First-principles data

crystal & symmetry & case & functional & result \\
\hline
K2Ge2CS & P3m1, #156 & (11-20) face, 7.0 Å film & PBE & γ_surf -0.3 J/m^2 \\
InHF2 & P4/mmm, #123 & O-for-F substitution (OF), 6.25% O & LDA & total spin moment per cell 0.926 μB; largest on-site spin moment 0.877 μB \\